Calculated properties

C (Fd-3m), Re on C's site, charge +1, spin 1, about Td symmetry, nucleus: C with 3 C at 1.51 Å and 1 Re at 1.85 Å, 1.85 Å from the atom with the most spin, mean of 4 alike by r2SCAN on HSE06 geometries (remark: in a test radical the isotropic part was over 25% off the all-electron value) -> isotropic ¹³C hyperfine coupling constant -14.0 MHz, dipolar part of the ¹³C hyperfine interaction, (A∥ − A_iso)/2 -0.12 MHz
4H-SiC (P6_3mc, #186), Al incorporated on the Si sublattice (Al_Si), 4H polytype, charge 0, spin 1/2, on the hexagonal site of Si, about C1 symmetry, nucleus: C with 4 Si at 1.89 to 1.90 Å, 6.25 Å from the atom with the most spin by PBEsol on HSE06 geometries (remark: the cell is far too small for this state; sensitive to the k-mesh; rough, as it's sensitive to the k-mesh) -> isotropic ¹³C hyperfine coupling constant 1.95 MHz, dipolar part of the ¹³C hyperfine interaction, (A∥ − A_iso)/2 3.74 MHz